DFT results

1. FeBi₂F₈ (C2/m, No. 12), neutral fluorine vacancy (VF) (2-fold site), supercell size: 33 atoms: DFT-PBEsol (remark: doubtful: the moment doesn't fit the electron count, so bands are partly filled on this k-mesh) total spin moment m_s of the cell 11.63 μB, maximum local spin moment 3.529 μB
2. Zr₂V₃Ru (101̄0) surface (P6₃/mmc, No. 194), t_film = 4.5 Å: DFT-HSE06 electron work function 3.39 eV
3. Zn2SiO4 (I-42m), (101) surface, 4.0 Å film: DFT (LDA) electron affinity (EA) 4.51 eV
4. Cu2PSe4 (I-42m), (101) surface, 9.7 Å film: HISS computed band gap 0.00 eV
5. Sr₃As₂ (C2/m, No. 12), selenium substitutional on arsenic (SeAs), 1/14 substitution: DFT-PBEsol (remark: doubtful: the moment doesn't fit the electron count, so bands are partly filled on this k-mesh) total spin moment m_s of the cell 0.750 μB, maximum local spin moment 0.012 μB
6. Cs₂TaVCl₁₂ (P2/m, No. 10): DFT-r2SCAN alloy formation enthalpy from the C2/m parent compounds CsVCl₆ and CsTaCl₆ 1.113 meV/atom
7. TiBiAl₂O₆ (R3, No. 146), neutral lithium at an interstitial site (Liᵢ), 40-site supercell, all Δμ = 0 relative to the elemental phases: BEEF-vdW (remark: doubtful: it includes the strain energy of another functional's geometry) E_form 0.69 eV
8. CaLaCuTe3 (P21/m), (110) surface, 7.7 Å film: DFT-HSE06 average nearest-neighbor distance ⟨d_NN⟩ 2.830 angstrom, extent of the slab's atomic coordinates along the surface normal 6.697 angstrom, separation of the closest pair of atoms 2.523 angstrom
9. In₆Al₂N₅P₃ (Cm, No. 8), neutral indium vacancy (VIn) (site 6 of 6), 32-site supercell, all Δμ = 0 relative to the elemental phases: DFT (LDA) (remark: doubtful: it includes the strain energy of another functional's geometry) E_form 5.55 eV
10. Pt₂CuIn₄ (101̄1) surface (R3̄m, No. 166), t_film = 3.7 Å: DFT-HSE06 electron work function 3.93 eV
11. InGa2Te4 (I-4), neutral Ga-on-In antisite, 35-atom cell, from the pure elements: PET-OMAD-S (machine-learned potential) E_form 0.04 eV
12. BeHgS2 (Pna21): DFT-HSE06 computed band gap 2.61 eV
13. LaSi (Cmcm, No. 63): DFT-PBEsol DOS within ~0.4 eV of E_F 0.683 states/eV per atom, Voigt–Reuss–Hill shear modulus 46.47 GPa, Hill Young's modulus E_H 114.2 GPa, Poisson's ratio (Hill) 0.229, longitudinal wave velocity of the polycrystalline aggregate 4.847 km s⁻¹, shear sound speed (polycrystalline) 2.874 km s⁻¹
14. Pd₇SnP₂ (110) surface (Fmmm, No. 69), t_film = 7.9 Å: BEEF-vdW electron work function 4.87 eV
15. Pb₂HfRuO₆ (100) surface (I4/m, No. 87), t_film = 11.3 Å: DFT-r2SCAN electron affinity (EA) 4.53 eV
16. Sr₂SeBr₂ (R3̄m, No. 166): LDA (VWN) harmonic average of the effective mass of holes over crystal directions 0.882 m_0